cubic Bi₄Si₃O₁₂ (I4̄3d) / r2SCAN+rVV10 / density 6.87 g/cm³ / energy above competing phases -18 meV/atom / cohesive energy 5.32 eV/atom; vs experiment: density = 6.6 g/cm³ (eulytite)
monoclinic Sc₅O₇ (C2/m) / r2SCAN meta-GGA / density 4.27 g/cm³ / energy above competing phases 57 meV/atom / cohesive energy 7.03 eV/atom / states at Fermi level 0.12 per eV per atom
monoclinic Bi₃AuNi (P2₁/m) / r2SCAN meta-GGA / density 11.71 g/cm³ / energy above competing phases 21 meV/atom / cohesive energy 2.97 eV/atom / states at Fermi level 0.43 per eV per atom
Pt6CuGa (Fm-3m) / r2SCAN meta-GGA / density 18.41 g/cm³ / energy above competing phases 35 meV/atom / cohesive energy 5.38 eV/atom / states at Fermi level 0.99 per eV per atom